DFT results

According to AM05, In2HfY2 [Immm] has a DOS near EF (about ±0.2 eV) of 1.124 states/eV per atom.